{"formula": "ZnCd4Se5", "sg": "I-4", "xc": "HSE06 hybrid DFT", "computed E_g [eV]": 1.70}
{"formula": "ordered Rb₀.₅K₀.₅P₃", "sg": "P4/mcc", "xc": "r2SCAN meta-GGA", "volume [Å3/atom]": 32.4}
{"formula": "intermetallic Ti₂FeCo", "sg": "P4/mmm", "xc": "rMS-RPBEl", "remark": "doubtful: it includes the strain energy of another functional's geometry", "ΔE_f [eV per atom]": -0.44}
{"formula": "Ba₂SnTiO₆ (barium tin titanium oxide)", "sg": "P4/mmm", "case": "Pmm2 starting configuration", "xc": "r2SCAN meta-GGA", "energy relative to the P4/mmm phase [meV per atom]": 0.00}